MVS predicts that TiSn3S8 (space group P3m1) has a hole mass (harmonic mean over directions) of 1.538 m_e. DFT (r2SCAN) gives Ta4RhSn (space group I422) a volume of 18 Å³/atom. MS1 gives Ge2 O6 Ti1 Zr1 (space group No. 6) a mean electron effective mass of 1.45 m_e. DFT-PBEsol predicts that Na2 Sb1 Te4 Y1 (space group No. 10) has a transverse speed of sound in a polycrystal of 1.878 km/s and an elastic Debye temperature of 198.1 K. HISS predicts that TaAs (space group I41md) (+2% uniaxial strain along [100], other dimensions held) has an energy relative to the unstrained cell of 7.030 meV/atom and a uniaxial stress, positive in tension of 6.567 GPa. DFT (r2SCAN) gives Li2MgSnS4 (space group Pc) a hole mass (harmonic mean over directions) of 0.842 m_e. DFT-PBEsol predicts that TiV3C3 (space group R3m) has a density of states within about 0.2 eV of the Fermi level of 0.705 states/eV per atom. PET-MAD-S 1.6 (machine-learned potential) gives Co1 Y1 Zn4 (space group No. 216) (at 5 GPa) a volume of 15 Å³/atom.